Computed values

We ran DFT (r2SCAN) on a Ga–N defect pair (Ga_In–N_O) in bixbyite indium oxide (charge +3, C1 symmetry, atom: the defect's N, with 1 O and 1 Ga as neighbours) and found that its on-site force constant along the stiffest axis (all other atoms fixed) is 56.0 eV/Å², its on-site force constant along the intermediate principal axis (all other atoms fixed) is 7.19 eV/Å² and its on-site IFC (softest axis, other atoms fixed) is 2.30 eV/Å².
We ran ωB97X-D3(BJ) on the gas-phase abstraction Ir(acac)(cod) + CH3 → Ir(cyclo[CH2CH2CHCHCH2CHCHCH])(acac) + CH4 (acac: acetylacetonate, cod: 1,5-cyclooctadiene) and found that its ΔrS(298 K, 1 bar) is 6.6 J/(mol K) and its change in zero-point energy on reaction is 2.3 kJ/mol.
We ran r²SCAN+rVV10//rev-vdW-DF2 on HCOO* → CO₂* + H* on Rh(100) (remark: the same calculation in rev-vdW-DF2 missed its lab check) and found that its activation energy from the adsorbed reactant is 0.46 eV.
We ran LAK on r²SCAN geometries on a Ga atom (bonded to 4 O; 3.78 Å from the defect) at an O vacancy (charge +2; the missing O was bonded to 1 In and 2 Ga; nearest metals Ga at 2.1 Å, Ga at 2.3 Å, In at 3.2 Å, In at 3.4 Å and Ga at 3.5 Å) in amorphous In-Ga-Zn-O (In:Ga:Zn = 1:2:1) (remark: such values missed their lab check; a learned potential made the glass; the structure isn't a minimum in HSE06; includes a lasting rearrangement of the glass) and found that its C_Q(⁷¹Ga) is 15.4 MHz.
We ran transition-state theory on ωB97M-V//r²SCAN+rVV10 on the reaction O-H* + O-Zr(OH)3* → (O)2Zr(OH)2* + H2O (condensation; following O-H* + ZrCl4 → O-ZrCl3* + HCl and then O-ZrCl3* + H2O → O-ZrCl2(OH)* + HCl and then O-ZrCl2(OH)* + H2O → O-ZrCl(OH)2* + HCl and then O-ZrCl(OH)2* + H2O → O-Zr(OH)3* + HCl; the grafted Zr is bonded to two O and one OH of the surface) on monoclinic HfO₂(-111) ALD starting surface with 2.3 terminal hydroxyls and 2.3 bridging hydroxyls (OH) per nm² (1.31 nm² cell) (remark: not checked against measurements; the products lie above the transition state) and found that its log10 of the rate constant in s⁻¹ at 100 °C is -1.8, its log10 of the rate constant in s⁻¹ at 200 °C is 1.0, its log10 of the rate constant in s⁻¹ at 300 °C is 2.8 and its log10 of the rate constant in s⁻¹ at 400 °C is 4.1.
We ran DFT (r2SCAN) on an O atom (bonded to 1 Ga and 2 Zn; 3.41 Å from the defect) at an O vacancy holding two H (charge +2; as one H on metal and a hydroxyl; the missing O was bonded to 2 Ga and 1 Zn; nearest metals Ga at 1.8 Å, Zn at 2.2 Å, Ga at 2.9 Å, Zn at 3.1 Å and Ga at 3.2 Å) in a-Ga-Zn-O (cation ratio Ga:Zn = 1:1) (remark: such values missed their lab check; a learned potential made the glass) and found that its C_Q (e²qQ/h) of ¹⁷O is 5.52 MHz and its quadrupolar asymmetry parameter ηQ is 0.68.
When an Al–S defect pair (Al_Si–S_O) in α-quartz silica in P3₂21 (charge +2, spin 1/2, about C1 symmetry, nucleus: O with 2 Si at 1.59 to 1.64 Å, 3.05 Å from the atom with the most spin) is calculated with r²SCAN on HSE06 geometries, the ¹⁷O quadrupolar coupling constant CQ is -5.58 MHz and the ∫(ρ↑ − ρ↓) dV over the atom's Voronoi cell is 0.015 electrons.
When the reaction N-H* + B(NMe2)3 → N-B(NMe2)2* + HNMe2 (first ligand exchange) on β-Si3N4(0001) with 6.0 NH2 and 6.0 NH per nm² (1.50 nm² cell) is calculated with r²SCAN+rVV10, the ZPVE correction to ΔE‡ referenced to the adsorbed reactants is -0.10 eV, the ΔE_ZPE of the TS, referenced to infinitely separated reactants is -0.09 eV, the ZPE correction to E_ads (before reaction) is 0.01 eV and the reaction zero-point energy change ΔZPE (infinitely separated reactants to infinitely separated products) is -0.02 eV.
We ran optB86b-vdW on r²SCAN geometries on Li diffusion by exchange with a vacancy in rhodium aluminide in Pm-3m (on Al's site, paired with a vacancy of Al) (remark: not checked against measurements; activation energies built on it missed their lab check) and found that its migration barrier in all three dimensions is 2.07 eV and its E_saddle,max (solute hops) − E_min (solute–vacancy pair) is 1.68 eV.
We ran r²SCAN+rVV10 on the etch step CH3Cl(g) → CH3 (on 1 Si) + Cl (on 1 Si) (CH3Cl breaking its C-Cl bond) on Si(111)-(2×2) adatom and rest-atom structure, clean (1.54 nm² cell) (remark: not checked against measurements) and found that its energy of adsorption before the reaction step (negative if bound) is -0.37 eV and its product energy with respect to the separated reactants is -3.44 eV.
When an O atom (bonded to 4 In; 2.96 Å from the defect) at interstitial H (charge +1; as a hydroxyl; nearest metals Zn at 2.5 Å, In at 2.6 Å, In at 2.6 Å, In at 2.7 Å and In at 3.1 Å) in a-In-Zn-O (cation ratio In:Zn = 1:1) is calculated with DFT (r2SCAN) (remark: not checked against measurements; a learned potential made the glass; includes a lasting rearrangement of the glass; without the cell's charged background, about 0.2 eV higher per unit of positive charge; with the core hole its sign may differ), the initial-state ΔBE(O 1s) vs. the O mean in the defect-free film is 0.37 eV and the initial-state ΔBE(O 1s) vs. the same atom without the defect is 0.11 eV.
We ran hybrid DFT (HSE06) on O interstitial near the amorphous HfO₂/amorphous Al₂O₃ interface (4.4 Å into the amorphous HfO2 from interface 2, bonded to 1 Hf + 2 O at charge +2, bonded to 3 Hf at charge -2) (remark: one site in one model; the glass itself may hold the carrier; this method missed its lab check) and found that its thermodynamic transition level ε(+1/0) relative to the valence band maximum of amorphous HfO₂ is 0.71 eV, its energy from the +1/0 transition level up to the amorphous HfO₂ CBM is 4.84 eV, its thermodynamic transition level ε(+1/0) relative to the valence band maximum of amorphous Al₂O₃ is 0.45 eV and its energy from the +1/0 transition level up to the amorphous Al₂O₃ CBM is 4.99 eV.
When the transition state in the aqueous cleavage of the Mo-O bond of MoO2(OH)-OMoO2OH (a cluster model of MoO3) by OH⁻ (4 further explicit waters, etchant at 1 mol/L, hydrolysis; at this point: Mo-O breaks) is calculated with ωB97M-V/SMD//B3LYP-D4, the Wiberg bond index of the Mo–O bond to the leaving group is 0.05, the IAO atomic charge at the Mo centre is 1.90 e and the IAO partial charge of the leaving oxygen atom is -0.78 e.
When the reaction Ni(Me-amd)2* → Ni(CH3NC(CH3)NCH2)(Me-amd)* + H* on Ni/Si-terminated NiSi(111) precovered with 2.6 N(CH3)2 per nm² (1.54 nm² cell, Me-amd: N,N'-dimethylacetamidinate) is calculated with rev-vdW-DF2 (remark: this method missed its lab check on clean surfaces' barriers; the surface itself rearranges; the layer rearranges into a higher form than its reference, and a lower one may exist; only an estimate, as no saddle converged), the energy of the activated complex relative to the reactant in the gas phase is -1.72 eV and the TS energy shift, covered minus clean surface, gas-referenced is 1.75 eV.
We ran DFT (r2SCAN) on Ni_i in amorphous ZrSiO₄ (charge +3, mean over cells' lowest sites) (remark: this method missed its lab check; a learned potential made the glass; charge or spin leaves the guest in some cells; an electronic state is unsure) and found that its nearest-neighbour distance from Ni is 1.82 Å.
We ran r²SCAN on HSE06 geometries on a P–Y defect pair (P_Ge–Y_Ge) in alpha-quartz germanium dioxide (charge +1, spin 1/2, about C1 symmetry, nucleus: Ge with 4 O at 1.74 Å, 3.68 Å from the atom with the most spin) (remark: a lower, rearranged state exists; the isotropic part lacks core polarization) and found that its ⁷³Ge isotropic HF parameter a is 0.91 MHz and its ⁷³Ge axial hyperfine parameter b (defined by A∥ = a + 2b) is -0.06 MHz.